Calculated properties

* diamond cubic Si (Fd-3m), Bi on Si's site next to a vacancy of Si, charge 0, spin 1/2, about Cs symmetry, nucleus: Si with 3 Si at 2.34 to 2.35 Å, 3.85 Å from the atom with the most spin: r2SCAN on HSE06 geometries (remark: the ground state is unsure; may be spin-contaminated; rough, as it's sensitive to the k-mesh; the isotropic part lacks core polarization) isotropic ²⁹Si hyperfine coupling a 240 MHz, axial ²⁹Si hyperfine coupling b (A∥ = a + 2b) 42.9 MHz
* 4H-SiC, Ru_i defect, 4H polytype, charge -1, spin 1/2, about C1 symmetry, nucleus: Si with 4 C at 1.86 to 2.00 Å and 1 Ru at 2.29 Å, 2.29 Å from the atom with the most spin: PBEsol on HSE06 geometries (remark: the isotropic part lacks core polarization) isotropic ²⁹Si hyperfine coupling a 9.02 MHz, axial ²⁹Si hyperfine coupling b (A∥ = a + 2b) -0.39 MHz